First-principles data

Within PBEsol0, Mg₄MnSe₄Te in I4̄ is found to have a calculated band gap of 3.58 eV.
Within DFT-PBEsol, Ti₂WCu₆ in P6/mmm (under 4.5 GPa) is found to have a calculated band gap of 0.00 eV.
Within r2SCANh, Ge₂Bi₂S₅ in P3̄m1 is found to have a calculated band gap of 1.08 eV.
CsCu₂P in I4₁/amd (under 2 GPa) was studied in DFT-HSE06, where its calculated band gap equals 1.57 eV.